Calculated properties

[DFT-LDA] orthorhombic MnPd2Pt2Zn3 (space group Pmmm) (remark: doubtful: it includes the strain energy of another functional's geometry): alloy formation enthalpy from the Pmmm parent compounds MnPd4Zn3 and MnPt4Zn3 = -3.103 meV atom⁻¹
[DFT (PBEsol)] orthorhombic MnPd3PtZn3 (space group Pmmm): alloy formation enthalpy from the Pmmm parent compounds MnPd4Zn3 and MnPt4Zn3 = -14.14 meV atom⁻¹, νH = 0.329, longitudinal sound velocity vl (polycrystalline) = 4.783 km s⁻¹, polycrystalline transverse sound velocity = 2.413 km s⁻¹, elastic-constant Debye temperature TD = 335.0 K